The reaction O-GaMe2* + O3 → O-GaMe(OOOMe)* (oxidant's insertion; following O-H* + GaMe3 → O-GaMe2* + CH4; the grafted Ga is bonded to one O and one OH of the surface) on (010)-oriented β-Ga₂O₃ with a hydroxylated surface, 5.8 terminal and 5.8 bridge-bonded OH per nm² (surface supercell of 1.37 nm²) was studied in r2SCAN+rVV10, where its Ga-O bond length of the newly formed bond in the product equals 1.90 Å and its C-O bond length of the newly formed bond in the product equals 1.43 Å. The reaction O-GaMe2* + H2O + H2O → O-GaMe(OH)* + CH4 + H2O (co-reactant's ligand exchange; following O-H* + GaMe3 → O-GaMe2* + CH4; the grafted Ga is bonded to one O and one OH of the surface) on α-cristobalite SiO₂(101) with 4.9 single Si-OH groups per nm² (surface supercell of 1.63 nm²) was studied in r2SCAN+rVV10, where its Ga-O bond length of the newly formed bond in the product equals 1.82 Å.